Calculated properties

When Si dangling bond back-bonded to two N and one O near the Si2N2O/Si(001) interface (3.4 Å into the amorphous Si2N2O from interface 2, total charge 0, reaction: Si• + HF → Si-F + H) is calculated with DFT (r2SCAN) (remark: one path at one site in one model; the released atom ends up bonded, not free; an end point may not be fully relaxed; the reactants have a lower arrangement; not checked against measurements), the reaction energy (final less initial state) is -1.18 eV. When a Si₂Ge-back-bonded Ge dangling bond near the interface of SiO2 with strain-free Si0.75Ge0.25(001) (0.9 Å into the Si0.75Ge0.25 from interface 1, total charge 0, reaction: Ge• + HCl → Ge-Cl + H) is calculated with LC-ωPBE (remark: one path at one site in one model; the released atom ends up bonded, not free; an end point may not be fully relaxed; the path dips below its start; the path dips below its end; the products have a lower arrangement; not checked against measurements), the reaction energy (final less initial state) is -0.22 eV. When a regular As-As bond near the interface of Al2O3 on As-terminated GaAs(001) (1.5 Å into the GaAs from interface 2, the lower As-terminated (001) face of GaAs against Al2O3, total charge 0, reaction: among the atoms of As-As + H2, a step that breaks As-As, As-H, As-H, O-Al and Al-H and forms As-H, As-H and As-H) is calculated with DFT (r2SCAN) (remark: one path at one site in one model; not checked against measurements), the reaction energy (final less initial state) is -0.32 eV. We ran DFT (r2SCAN) on V_O near the SiO2/Si(001) interface (5.9 Å into the amorphous SiO2 from interface 1, total charge 0, reaction: Si-Si + a free H atom → Si• + H-Si, or a bridge of H) (remark: one path at one site in one model; not checked against measurements) and found that its reaction energy (final less initial state) is -0.86 eV. When an As dangling bond (backed by one Al, one Ga and one In) near the interface of Al2O3 on As-terminated In0.5Ga0.5As(001) (1.1 Å into the In0.5Ga0.5As from interface 1, the upper As-terminated (001) face of In0.5Ga0.5As against Al2O3, total charge 0, reaction: among the atoms of As• + NH3, a step that breaks As-As and N-H and forms As-H and As-N) is calculated with DFT (r2SCAN) (remark: one path at one site in one model; not checked against measurements), the reaction energy (final less initial state) is 0.70 eV. We ran r2SCAN+rVV10 on an O vacancy near the interface of SiO2 on the polar faces of 4H-SiC (3.1 Å into the amorphous SiO2 from interface 1, the Si face, (0001), of 4H-SiC against SiO2, total charge 0, reaction: Si-Si + NH3 → Si-NH2 + H-Si) (remark: one path at one site in one model; the bonds that change differ from those named; an end point may not be fully relaxed; the reactants have a lower arrangement; the products have a lower arrangement; not checked against measurements) and found that its reaction energy (final less initial state) is -0.89 eV. When a near-interface O vacancy at SiO2 on fully relaxed Si0.25Ge0.75(001) (1.4 Å into the amorphous SiO2 from interface 1, total charge 0, reaction: Si-Si + H2 → Si-H + H-Si) is calculated with HISS (remark: one path at one site in one model; the reactants have a lower arrangement; the products have a lower arrangement; not checked against measurements), the reaction energy (final less initial state) is 0.82 eV. When V_O near the HfO2/Si(001) interface (6.5 Å into the amorphous HfO2 from interface 1, the upper (001) face of Si against HfO2, total charge 0, reaction: the O vacancy + H2 → 2 H on its cations) is calculated with RPBE (remark: one path at one site in one model; the start was held apart, and is no minimum; the H2 is bound to the site; not checked against measurements), the reaction energy (final less initial state) is -1.77 eV. We ran DFT (r2SCAN) on Si dangling bond (Ge, O, Si back bonds) near the interface in HfO2/SiO2/Si0.5Ge0.5(001) strained to match Si (0.7 Å into the Si0.5Ge0.5 from interface 1, the upper (001) face of Si0.5Ge0.5 against SiO2, total charge 0, reaction: among the atoms of Si• + H2S, a step that breaks Ge-Si, Hf-S and S-H and forms Si-H and Si-S) (remark: one path at one site in one model; not checked against measurements) and found that its reaction energy (final less initial state) is 0.05 eV.